compound	symmetry	system	expt.	method	result
rhombohedral RuCo₃GeSi₃	R3, #146	(0001) plane strained biaxially by +1.5%	-	GGA-PBEsol	mean atomic volume 11.8 Å³ per atom
Ni2In-type Co₂Ge	-	-	-	SCAN	density of electronic states g(E) within roughly 0.2 eV on either side of the Fermi level 0.863 states/eV per atom
trigonal TiSeTe	P3m1, #156	-	-	r²SCAN	density of electronic states g(E) within roughly 0.2 eV on either side of the Fermi level 0.355 states/eV per atom
orthorhombic W₂MoN₃	Amm2, #38	-	-	LDA	density of electronic states g(E) within roughly 0.4 eV on either side of the Fermi level 0.527 states/eV per atom
rhombohedral ScAlO₃	R32, #155	-	-	HSE	calculated bandgap 6.35 eV
rhombohedral Al₂B₃Sb₅	R3m, #160	-	-	r²SCAN	density of electronic states g(E) within roughly 0.2 eV on either side of the Fermi level 0.038 states/eV per atom
monoclinic Ga₅AlN₅As	Cm, #8	-	-	SevenNet-l3i5 (machine-learned potential)	formation energy -0.37 eV/atom
monoclinic ordered Sn₀.₂₅Si₀.₇₅O₂	C2, #5	-	-	r²SCAN	CBM effective mass 0.74 m0
cubic Tb₃Al	Pm3̄m, #221	uniaxial strain ∥ [111]: +2%	-	rSCAN	magnetic moment 4.95 Bohr magnetons per atom
cubic BaTiO₃	-	uniaxial strain ∥ [110]: +1%	unstrained BaTiO3 (phase not stated): electron mass = 10 m_e (smallest effective mass, slightly oxygen-deficient)	GLLB-SC	CBM effective mass 0.78 m0
rhombohedral Bi₂Te₃	R3̄m, #166	biaxially strained by +1.5% in the (0001) plane, cell otherwise fixed	-	PBE+D3(BJ)	average nearest-neighbor distance ⟨d_NN⟩ 3.122 Å; shortest Bi–X distance (X in the first shell) 3.087 Å; maximum first-shell Bi–neighbour separation r_max 3.262 Å
tetragonal PbSrTi₂O₆	P4/mmm, #123	-	-	PET-OMAD-S (machine-learned potential)	mean atomic volume 11.9 Å³ per atom